DFT results

Q: What does r2SCAN give for an O–H defect pair (O_N–H_i) in disilicon dinitride oxide (Cmc21) (defect charge of 0)?
A: The Si Bader charge (one atom, 0.7 Å from the defect center) is 3.02 e, the O Bader charge (one atom, 1.3 Å from the defect center) is -1.63 e, the N Bader charge (one atom, 1.8 Å from the defect center) is -2.31 e, the N Bader charge (one atom, 1.9 Å from the defect center) is -2.30 e, the O Bader charge (one atom, 2.1 Å from the defect center) is -1.62 e and the Si Bader charge (one atom, 3.0 Å from the defect center) is 3.16 e.

Q: What does HSE06 give for a N–vacancy defect pair (N_C–V_C) in 4H-carborundum (P63mc) (4H polytype, charge 0, spin 1/2, on the hexagonal site of C and the quasi-cubic site of C, about Cs symmetry, nucleus: C with 4 Si at 1.87 to 1.90 Å, 1.88 Å from the atom with the most spin, mean of 2 alike)?
A: The ¹³C hyperfine A-tensor eigenvalue closest to zero is 15.7 MHz, the principal ¹³C hyperfine coupling constant of intermediate magnitude is 15.9 MHz, the largest-magnitude principal component of the carbon-13 HFC tensor is 37.5 MHz and the core polarisation term of the ¹³C isotropic HFCC is -7.66 MHz.

Task: estimate the HSE06 on r²SCAN geometries result for an In atom (with a share of the trapped electrons; neighbours O at 2.13, 2.15, 2.27 and 2.35 Å; nearest metal Zn at 2.70 Å; 6.16 Å from the defect) at interstitial H (charge -1; as a hydroxyl; nearest metals Zn at 2.4 Å, In at 2.5 Å, Zn at 2.6 Å, In at 2.6 Å and Zn at 2.8 Å) in amorphous In-Zn oxide (In:Zn = 1:3) (remark: such values missed their lab check, which had only other elements; a learned potential made the glass; metals trap two of the electrons, and in HSE06 such forms are almost never as stable as charge +1; includes a lasting rearrangement of the glass).
Answer: ¹¹⁵In quadrupole coupling C_Q (eQV_zz/h) 189 MHz and quadrupolar asymmetry parameter ηQ 0.73

Q: What does rev-vdW-DF2//r²SCAN+rVV10 give for HF adsorbed on OH-terminated amorphous HfO2 (6.7 OH nm⁻²) (coverage 0.84 per nm², reacted: split into F (on Hf) and H (on O), 1 F-H bond opened) (remark: not checked against measurements; one small patch, and a learned potential made the glass; other products may be lower)?
A: The reactive adsorption energy relative to the gas-phase molecule (negative = exothermic) is -1.37 eV.

Task: estimate the r²SCAN molecular dynamics result for a recoiling Si atom in trisilicon tetranitride (β-Si3N4 lattice, 182 atoms, T = 0 K, primary knock-on atom with 4 bonds to N, launched about 3° from directly towards one bond partner, at 3° to the vector to a bonded neighbour and 90° to c, aimed to pass 0.1 Å from the N atom 1.7 Å ahead).
Answer: maximum excursion d_max of the primary knock-on atom (PKA) following a recoil of 11.9 eV 0.64 Å, maximum excursion d_max of the primary knock-on atom (PKA) following a recoil of 14.3 eV 0.69 Å, maximum excursion d_max of the primary knock-on atom (PKA) following a recoil of 17.2 eV 0.75 Å, maximum excursion d_max of the primary knock-on atom (PKA) following a recoil of 20.6 eV 1.31 Å, maximum excursion d_max of the primary knock-on atom (PKA) following a recoil of 22.6 eV 1.33 Å and maximum excursion d_max of the primary knock-on atom (PKA) following a recoil of 24.8 eV 1.33 Å

Task: estimate the r2SCAN result for an O atom (bonded to 4 In at 2.16 to 2.40 Å) in a-InGaZnO (In:Ga:Zn = 2:1:1) (sample 4, generated by quenching, no defect introduced) (remark: such values missed their lab check; a learned potential made the glass).
Answer: C_Q (e²qQ/h) of ¹⁷O -2.42 MHz and quadrupolar asymmetry parameter ηQ 0.41

Task: estimate the r²SCAN+rVV10//rev-vdW-DF2 result for the reaction Cu(hfac)(cod)* → Cu(cod)* + hfac* on Cu(111) (cod: 1,5-cyclooctadiene, hfac: hexafluoroacetylacetonate) (remark: the same calculation in rev-vdW-DF2 missed its lab check; no saddle was found on the path; the top lies below the separated reactants or products).
Answer: barrier along the proposed path, relative to the adsorbed reactant -0.25 eV and apparent activation energy along the proposed path, relative to the reactant in the gas phase -1.69 eV

Q: What does LAK on r²SCAN geometries give for an O atom (bonded to 1 In, 1 Ga and 2 Zn; to 1 In, 1 Ga and 1 Zn without the defect; 3.79 Å from the defect) at an O vacancy (charge +2; the missing O was bonded to 1 In, 1 Ga and 1 Zn; nearest metals In at 2.1 Å, Ga at 2.3 Å, Zn at 2.4 Å, In at 3.0 Å and In at 3.4 Å) in amorphous InGaZnO4 (remark: such values missed their lab check; a learned potential made the glass)?
A: The C_Q (e²qQ/h) of ¹⁷O is 3.40 MHz.

Task: estimate the r²SCAN + T-matrix and Boltzmann transport result for a H substitutional on N in boron nitride (F-43m) (charge state +1, 1 unpaired electron, free-carrier scattering neglected, defect concentration 1 × 10²⁰ cm⁻³, T = 300 K, RTA) (remark: this method missed its lab check on dopants that give free carriers; the defect's scattering is probably a little low; leaves out scattering by the defect's spin or reorientation).
Answer: phonon frequency at 50% thermal conductivity accumulation 6.4 THz and phonon mean free path at 50% cumulative thermal conductivity 170 nm

Q: What does r2SCAN give for the Cu interstitial in FeSi-type ruthenium monosilicide?
A: The Q_Bader(Cu), q = +1 is -0.94 e and the Q_Bader(Cu), q = 0 is -0.93 e.

Q: What does r²SCAN-D4//PBE0-D3(BJ) give for the gas-phase reaction Hf(OiPr)4 → Hf(OH)(OiPr)3 + propene (remark: not checked against measurements)?
A: The ΔH^‡(298 K), single step is 244.4 kJ mol⁻¹.

Task: estimate the harmonic transition-state theory on rev-vdW-DF2 result for the reaction N2H4* → NH2NH* + H* on Ru(10-11) (remark: this method missed its lab check on barriers).
Answer: base-10 logarithm of the forward reaction rate constant in s⁻¹ at 200 °C 7.2, base-10 logarithm of the forward reaction rate constant in s⁻¹ at 300 °C 8.2, base-10 logarithm of the forward reaction rate constant in s⁻¹ at 400 °C 8.9, log10 of the site-normalized backward rate constant in s⁻¹ at unit coverages, 300 °C -0.3 and base-10 logarithm of the reactive sticking coefficient at 300 °C 0.0

Task: estimate the PBEsol with a finer k-mesh on r²SCAN+rVV10 geometries result for a shorted capacitor of wurtzite Al0.67Sc0.33N (0001) on Ti-ended TiN(111) and under Ru(0001) (8 cation planes thick, ordered alloy with zigzag chains of the rarer cation, rock-salt TiN and hcp Ru strained to fit the film, abrupt single-domain model, at the bottom electrode) (remark: the same calculation in r2SCAN+rVV10 missed its lab check; the bottom electrode is strained by up to 5.6%; includes any change in the interface's bonding).
Answer: electron barrier with polarization pointing away from the electrode minus that with it pointing toward the electrode -0.94 eV

Task: estimate the RPBE result for 3-atom Bi cluster on the Co(0001) surface (minimum-energy configuration found, non-reacted with the surface) (remark: the same calculation in r2SCAN+rVV10 missed its lab check; a larger cell may hold a lower, longer shape).
Answer: energy per atom to break the cluster up completely into isolated adatoms on the surface 0.12 eV, binding energy of one atom to the rest of the adsorbed cluster, relative to an isolated adatom (positive if bound) 0.15 eV and binding energy per atom relative to free atoms (positive = bound) 3.09 eV

Q: What does rev-vdW-DF2 give for SiH2SiH2* dissociation to 2 SiH2* on the Si termination of Mo3Si(110) (remark: this method missed its lab check; a lower path, on which other bonds change too, may exist)?
A: The Ea from the adsorbed reactant is 0.71 eV.

Q: What does transition-state theory on r²SCAN+rVV10 give for MoF6 adsorbed on a full inhibitor layer of acetic acid (bound by AcOH + OH* → C2H3O2* + H2O; 3.4 per nm²) on amorphous SiO2 film surface with an areal OH density of 4.1/nm² (in-plane cell area 1.45 nm², pressure of the gas 10 Pa) (remark: not checked against measurements; one patch of a glass that a learned potential made; the slab has a lower form; with estimated vibrations)?
A: The log10 of the equilibrium fractional coverage by the intact molecule at 400 °C, ignoring reactions is -10.9.